According to PBEsol, a (11-20)-oriented surface of Hf4Sb2AsP (P-3m1) (9.5 Å thick film) has a N(E) within ~0.2 eV of EF of 0.461 states/eV per atom.
At the HSEsol level, a slab model of the (10-10) surface of Mn3Sn (≈9-Å-thick layer) shows a N(E) within ~0.2 eV of EF of 0.463 states/eV per atom, a spin polarization P close to the Fermi level of -30.22 % and a max. atomic spin moment ms of 3.838 Bohr magnetons.